formula; space group; case; theory; result
rhombohedral K1 O2 Sn1; R-3m; -; the learned potential PET-MAD, at its own relaxed structure and not DFT's; "volume, as a learned potential alone relaxes it 15.87 Å³ per atom; formation energy, as a learned potential alone relaxes it -1.454 eV per atom; energy above rivals, as a learned potential alone relaxes it 286 meV per atom"
YCdGe; I4/mmm; -; r2SCAN; volume 22.4 Å³ per atom
rhombohedral As1 Cu1 S1 Si1; R3m; -; r2SCAN; "density 4.34 g/cm³; cohesive energy 3.95 eV/atom"
D022 TaNi3; -; -; PBEsol; resistivity at 300 K 9.6 μΩ cm
trigonal Cd1 S5 Zn4; P3m1; -; r2SCAN; "density 4.29 g/cm³; energy above competing phases 23 meV/atom; cohesive energy 3.10 eV/atom"
PbSn(OH)4; C2; gap: HSE06, wavelength: 589, thickness: 500; an independent-particle absorption spectrum (r2SCAN+rVV10, shifted to HSE06's gap); Abbe number 19.9
monoclinic Ni1 Os1 Sb4; P2_1/c; -; r2SCAN; "density 9.37 g/cm³; energy above competing phases 56 meV/atom; cohesive energy 3.91 eV/atom; states at Fermi level 0.10 per eV per atom"
P-copper tungsten sulfide; -; -; r2SCAN+rVV10; energy of formation -0.51 eV per atom
orthorhombic Ba1 P3 Sc1 Si1; Cmcm; -; r2SCAN+rVV10; energy of formation -1.09 eV per atom
orthorhombic lithium tetrahydridogallate; Cmcm; -; r2SCAN+rVV10; net moment 0.00 μB per atom
Se2Cl2; Pbcn; -; r2SCAN+D4; net moment 0.00 μB per atom
tetragonal O2 Tl3 Y2; P4/nmm; -; r2SCAN+rVV10; energy of formation -1.97 eV per atom
La2NI2Br; Ibam; temperature: 300; Boltzmann equation in PET-MAD, on a structure that the potential relaxed and DFT didn't; "share of the lattice thermal conductivity that is tunnelling between modes at 300 K by the Boltzmann equation in a learned potential 17 %; share of the heat-carrying phonons' scattering that is by four-phonon collisions at 300 K by the Boltzmann equation in a learned potential 8 %; free path beyond which half of the heat is carried at 300 K by the Boltzmann equation in a learned potential 3.1 nm"
LaAgSe2; P-421m; -; HSE06; computed least direct gap 1.90 eV
orthorhombic Be2 La2 Mg1 Si4; Cmmm; -; PBEsol; "density 3.94 g/cm³; states at Fermi level 0.31 per eV per atom"
monoclinic Cs2 Ge2 O5; Cc; gap: G0W0; G₀W₀@r2SCAN; computed least direct gap by G0W0, before the exciton 6.07 eV
tetragonal Al1 As4 Cu1 Si2; I-42m; -; r2SCAN; net moment 0.00 μB per atom
orthorhombic tungsten(VI) dichloride dioxide; Fmm2; -; r2SCAN+rVV10, averaged at 300 K; mean hole mass 2.19 mₑ
orthorhombic Cl1 Hg1 I1; Pmc2_1; -; r2SCAN with spin-orbit coupling; "Rashba coefficient of the conduction edge in r2SCAN 0.74 eV Å; share of the conduction edge's spins on one axis in r2SCAN 73 %; overall share of the conduction edge's spins on one axis in r2SCAN 73 %; valley splitting of the valence edge in r2SCAN 0.000 meV"
monoclinic Br2 Pb3 Te2; C2/m; -; r2SCAN+rVV10; energy of formation -0.68 eV per atom
tetragonal Hg1 Li1 S1; I4/mmm; -; r2SCAN, of the electrons alone, at long wavelengths; birefringence 0.833
cubic Ca3 N1 P1; Pm-3m; -; DD-r2SCANH; excess of the least direct gap over the band gap by DD-r2SCANH 0.00 eV
DyZnSn; P63/mmc; -; r2SCAN; "density 8.36 g/cm³; energy above competing phases -64 meV/atom; states at Fermi level 0.15 per eV per atom"
rhombohedral Na1 Sb1 Te2; R-3m; -; PBEsol; energy of formation -0.44 eV per atom